{"formula": "a-InGaZnO4 at a low density of 4.75 g/cm³", "case": "O atom (bonded to 3 Ga; to 1 In and 3 Ga without the defect; 3.65 Å from the defect) at interstitial H (charge -1; as H on metal; nearest metals Zn at 1.6 Å, In at 2.1 Å, Zn at 2.1 Å, Ga at 3.0 Å and In at 3.2 Å)", "xc": "LAK on r2SCAN geometries", "remark": "such values missed their lab check; a learned potential made the glass; usually not the lowest form at this charge", "C_Q (e²qQ/h) of ¹⁷O [MHz]": 4.72}